At the r2SCAN level, a Zn atom (bonded to 4 O; 2.99 Å from the defect) at an O vacancy (charge +2; the missing O was bonded to 1 In, 1 Ga and 1 Zn; nearest metals In at 1.7 Å, Zn at 2.1 Å, Zn at 3.0 Å, Ga at 3.1 Å and Ga at 3.4 Å) in amorphous InGaZnO4 (remark: not checked against measurements; a learned potential made the glass; includes a lasting rearrangement of the glass; without the cell's charged background, about 0.2 eV higher per unit of positive charge; with the core hole its sign may differ) shows an initial-state zinc 1s core-electron binding energy minus its mean value in the film without defects of 0.19 eV and an initial-state Zn 1s core-level shift (CLS) from the same atom's binding energy in the pristine structure of -0.25 eV.